At the DFT-r2SCAN level, Sc₃CoNi₂ (P4/mmm) shows a states at the Fermi level per eV per atom of its element (Sc 3d) of 0.42, a states at the Fermi level per eV per atom of its element (Co 3d) of 0.18 and a states at the Fermi level per eV per atom of its element (Ni 3d) of 0.34.

At the DFT-r2SCAN level, Ti₂NiCu (P4/mmm) shows a unscreened plasma energy of free electrons of 3.77 eV, a least unscreened plasma energy over polarisations of 3.04 eV, a lowest plasmon of 7.56 eV, a sunlight absorbed by an opaque piece of 43 %, a daylight through a 10 nm film of 37 % and a width of hyperbolic range of 0.00 eV.